Simulation summary

According to r²SCAN, Cl occupying Cu sites at the (211) twin boundary of θ-CuAl2 (solute swapped for a Cu atom 4.0 Å from the plane of the boundary, one per 0.74 nm² of boundary area) (remark: not checked against measurements; may depend strongly on the coverage; the solute relaxes over 1 Å off that site) has a segregation energy from its most stable form, off the lattice sites beside an empty Cu site, in bulk CuAl2 (negative if bound) of 0.42 eV.